Simulation summary

With hybrid DFT (HSE06), we obtain for the (010) facet of Mo2AsS2 in #11 (7.9 Å thick film) (remark: doubtful: it includes the strain energy of another functional's geometry) a surface energy γ of 1.25 J/m2.